DFT results

Compound, Case, Method, Remark, ¹⁷O QCC (C_Q) [MHz]
amorphous InGaZnO4, "O atom (bonded to 1 In, 1 Ga and 1 Zn; 3.18 Å from the defect) at an O vacancy holding one H (charge -1; as H on metal; the missing O was bonded to 2 In, 1 Ga and 1 Zn; nearest metals In at 1.6 Å, In at 2.0 Å, Zn at 2.2 Å, Ga at 3.3 Å and Ga at 3.4 Å)", LAK on r2SCAN geometries, "such values missed their lab check; a learned potential made the glass; metals trap two of the electrons, and in HSE06 such forms are almost never as stable as charge +1", 5.39